Simulation summary

[PBE] niobium tantalum silicide NbTa2Si6 (C222, no. 21): ρ = 7.813 g/cm³, average distance from each atom to its closest neighbor = 2.586 Å, length of lattice vector a = 4.810 Å, b lattice parameter = 8.336 Å, c-axis lattice parameter = 6.607 Å, average distance from the Ta site to its 10 nearest neighbors = 2.717 Å
[r2SCAN] niobium ruthenium oxide NbRu3O8 (Cmmm, no. 65), at 4 GPa: theoretical bandgap energy = 0.0 eV
[SevenNet-l3i5 (machine-learned potential)] cobalt nickel silicide CoNiSi4 (C2/m, no. 12), -0.8% biaxial strain in the (001) plane: volume per atom = 13 Å³/atom
[PET-OMat-S+D3(BJ) (machine-learned potential)] PbZnSeTe (Pmm2, no. 25): volume per atom = 29 Å³/atom